* Pd$_{8}$Si$_{2}$Bi [No. 12]: DFT-HSE06 calculated band gap 0.00 eV
* LiScSeTe [R3m]: DFT-HSE06 calculated band gap 1.67 eV
* TiNbSnS$_{6}$ [No. 163], on the lattice of HfNbSnS6: HSE06+D3(BJ) calculated band gap 0.00 eV
* La$_{3}$Fe$_{2}$Ge$_{4}$ [No. 12], +2.4% shear strain between [100] and [010]: PBEsol+DMFT calculated band gap 0.00 eV
* In$_{5}$BAs$_{6}$ [No. 6], +2% biaxial strain in the (001) plane, other dimensions held: DFT-PBEsol calculated band gap 0.00 eV
* Ba$_{6}$HfSn$_{3}$O$_{14}$ [No. 38]: DFT-r2SCAN calculated band gap 3.42 eV
* CoIrAl [No. 216], spins 120° spiral: rVV10 calculated band gap 0.00 eV
* cesium sodium scandium chloride double perovskite: TPSS calculated band gap 4.17 eV
* PdAgZnCd [No. 216]: DFT-HSE06 calculated band gap 0.00 eV
* Rb2SrSn2S4 [C2/m], +1% biaxial strain in the (001) plane: DFT-r2SCAN calculated band gap 1.12 eV
* ordered Pb$_2$CdTe$_{0.5}$S$_{0.5}$Se$_2$ [C2], -1.6% (100) biaxial strain: M06-SX calculated band gap 0.77 eV
* Nb$_{4}$Rh$_{4}$As$_{3}$P [No. 6]: HISS calculated band gap 0.00 eV
* Mg$_{5}$ZrTa$_{3}$ [No. 15]: r2SCAN+SOC calculated band gap 0.00 eV
* GaAl$_{4}$AsSb$_{4}$ [No. 44]: GW (G0W0@r2SCAN) calculated band gap 1.56 eV
* In$_{3}$Al$_{3}$P$_{2}$As$_{4}$ [No. 156], +1.5% biaxial strain in the (0001) plane: Hartree-Fock calculated band gap 6.90 eV
* IrSeBr [No. 59]: HISS calculated band gap 1.32 eV
* Sc$_{3}$In$_{3}$WO$_{12}$ [No. 146]: MN12-SX (remark: doubtful: the run may have ended in a false, metastable or unconverged electronic or spin state) calculated band gap 4.22 eV
* K5AuBi2 [R-3m]: DFT-HSE06 calculated band gap 0.78 eV
* SnZrO$_{3}$ [No. 38]: vdW-DF calculated band gap 2.28 eV
* Ca2AlCrF10 [P-1], at 6 GPa: HSE03 calculated band gap 5.34 eV
* Zn$_{3}$SeTe$_{2}$ [No. 9]: DFT-PBEsol calculated band gap 1.13 eV
* C$_{3}$H$_{5}$N$_{9}$ [No. 2]: r2SCAN+D3(BJ) calculated band gap 3.52 eV
* SrOsF$_{6}$ [No. 166]: DFT-HSE06 calculated band gap 2.16 eV
* MgCdH$_{4}$F$_{8}$ [No. 22]: DFT-HSE06 calculated band gap 7.74 eV
* GeSe2 [Fdd2]: DFT-r2SCAN calculated band gap 1.86 eV; vs expt.: GeSe2 (amorphous): optical gap 2.18 eV (298 K, Tauc gap)
* Ag2InSbSe4 [I-4m2], +1% biaxial strain in the (001) plane: DFT-HSE06 calculated band gap 0.00 eV
* Pt$_{3}$S$_{3}$TeSe$_{2}$ [No. 8], +0.8% biaxial strain in the (001) plane: DFT-PBEsol calculated band gap 0.00 eV
* C$_{4}$H$_{3}$FeO$_{4}$P [No. 9]: AK13 calculated band gap 3.54 eV
* In$_{3}$Al$_{2}$Sb$_{3}$As$_{2}$ [No. 8]: DFT-HSE06 calculated band gap 0.81 eV
* GdNbSe$_{4}$ [No. 15]: DFT-PBEsol calculated band gap 0.00 eV
* FeIr$_{3}$ [No. 221], +1.5% biaxial strain in the (111) plane: DFT-PBEsol calculated band gap 0.00 eV
* CoAg$_{2}$Sb$_{8}$ [No. 2]: DFT-PBEsol calculated band gap 0.00 eV